DFT results

ordered Sn$_{0.5}$Ge$_{0.5}$Sb$_{2}$Te$_{4}$, 2D form by r2SCAN -> CBM depth below vacuum 4.2 eV
ZrPt2S2Se4 (space group Cm), sheet, 1 layer by r2SCAN+rVV10 (remark: doubtful) -> CBM depth below vacuum 4.8 eV
Hf2Ti2SnS10, Te substituting for S (next to 1 Sn and 2 Ti) in a sheet, 1 in 30 by TM -> CBM depth below vacuum 5.5 eV
CaNi$_{2}$O$_{5}$(1 0 0) (space group Pmmn, no. 59), 8.9 Å thin film by r2SCAN -> CBM depth below vacuum 4.3 eV
ScIrO4 (space group P21/c), (001) surface, 3.5 Å film by HSE06 -> CBM depth below vacuum 5.2 eV
YS2 (space group C2/m), (010) surface, 6.4 Å film by HSE06 -> CBM depth below vacuum 2.6 eV
In$_{3}$PAs$_{2}$(1 0 0) (space group Imm2, no. 44), 4.3 Å thin film by r2SCAN -> CBM depth below vacuum 3.5 eV
Rb$_{2}$CuAuCl$_{2}$Br$_{4}$(1 0 0) (space group I4/mmm, no. 139), 11.1 Å thin film by PBEsol -> CBM depth below vacuum 5.4 eV
Ca$_{2}$AlBiO$_{6}$(0 1 0) (space group P2$_{1}$/c, no. 14), 11.1 Å thin film by HSEsol -> CBM depth below vacuum 4.9 eV
MgAl2GeN4 (space group I-42m), (100) surface, 11.3 Å film by PBEsol -> CBM depth below vacuum 5.9 eV
LiCaAs, (001) film, about 8 Å thick, with Cd for the outermost Ca by HSE06 -> CBM depth below vacuum 2.7 eV
ZnBi$_{2}$O$_{4}$(0 1 0) (space group C2/m, no. 12), 6.8 Å thin film by HSE12s+SOC -> CBM depth below vacuum 3.0 eV
Ga$_{2}$BN$_{3}$(1 0 0) (space group Imm2, no. 44), 8.8 Å thin film by HSE12s -> CBM depth below vacuum 2.9 eV
ordered W$_{0.4}$Mo$_{0.6}$S$_{0.8}$Se$_{1.2}$ (space group Cm, no. 8), 2D form, 1L nanosheet by rev-vdW-DF2 -> CBM depth below vacuum 4.0 eV
BaMgH$_{4}$(1 1 0) (space group Cmcm, no. 63), 7.9 Å thin film by PBEsol+D3(BJ) -> CBM depth below vacuum 1.2 eV
InBN2 (space group I-42d), (110) surface, 6.3 Å film by HSE06 -> CBM depth below vacuum 3.7 eV
Mg$_{2}$C$_{3}$(1 0 0) (space group C2/m, no. 12), 18.6 Å thin film by PBEsol -> CBM depth below vacuum 3.2 eV
ordered Hf$_{0.8}$Zr$_{0.2}$Se$_{1.6}$Te$_{0.4}$ (space group Cm, no. 8), 2D form, 1L nanosheet by r2SCAN+D3(BJ)-ATM -> CBM depth below vacuum 5.0 eV
HNiOCl(11$\bar{2}$0) (space group P6$_{3}$mc, no. 186), 8.3 Å thin film by PBEsol -> CBM depth below vacuum 5.7 eV
SnPt$_{3}$S$_{4}$Se$_{4}$ (space group Cm, no. 8), 2D form, 1L nanosheet by optB88-vdW (remark: doubtful) -> CBM depth below vacuum 5.0 eV
BaBF$_{5}$(1 0 0) (space group Pmn2$_{1}$, no. 31), 9.9 Å thin film by HSE06 -> CBM depth below vacuum 1.2 eV
ordered Mg$_{0.4}$Zn$_{0.6}$S$_{0.2}$Te$_{0.8}$(11$\bar{2}$0) (space group R3m, no. 160), 4.3 Å thin film by r2SCAN -> CBM depth below vacuum 2.7 eV
FrKI2 (space group R-3m), (10-10) surface, 12.0 Å film by HISS -> CBM depth below vacuum 1.9 eV
ordered Cd$_{0.4}$Zn$_{0.6}$S$_{0.4}$Se$_{0.6}$(11$\bar{2}$0) (space group R3m, no. 160), 6.0 Å thin film by HISS -> CBM depth below vacuum 3.5 eV